Simulation summary

Within PBEsol, Bi3 Cu1 Hf2 (No. 115) is found to have a lowest ω_opt(Γ) (< 0 if imaginary) of 52.12 cm⁻¹. Within PBEsol, ordered K₀.₅Rb₀.₅TlO (No. 8) (-2.4% biaxial strain in the (010) plane, other dimensions held) is found to have a lowest ω_opt(Γ) (< 0 if imaginary) of 52.41 cm⁻¹, a direction-averaged optical dielectric constant of 5.255 and an orientationally averaged refractive index in the long-wavelength limit of 2.292. half-Heusler TiPtGe (F-43m) (+1% uniaxial strain along [001]) was studied in PET-OMat-S (machine-learned potential), where its lowest ω_opt(Γ) (< 0 if imaginary) equals 187.3 cm⁻¹. O1 Ti1 Zr3 (No. 221) was studied in SevenNet-l3i5 (machine-learned potential), where its lowest ω_opt(Γ) (< 0 if imaginary) equals 96.10 cm⁻¹. Li2CrOBr5 (Cm) was studied in PBEsol, where its lowest ω_opt(Γ) (< 0 if imaginary) equals 14.58 cm⁻¹. Co4 Nb1 Ni1 (No. 216) was studied in PET-OMat-S (machine-learned potential), where its lowest ω_opt(Γ) (< 0 if imaginary) equals 79.01 cm⁻¹. Cu1 Ir3 (No. 65) (-2.4% uniaxial strain along [100]) was studied in PET-OMat-S (machine-learned potential), where its lowest ω_opt(Γ) (< 0 if imaginary) equals 57.72 cm⁻¹. Within SevenNet-l3i5 (machine-learned potential), ordered CdS₀.₂Se₀.₆Te₀.₂ (No. 160) is found to have a lowest ω_opt(Γ) (< 0 if imaginary) of 16.72 cm⁻¹.